DFT results

compound, symmetry, functional, alloy formation enthalpy from the Fm-3m parent compounds CaO and MgO [meV atom⁻¹]
tetragonal CaMgO2, P4/mmm, PBE, 155.0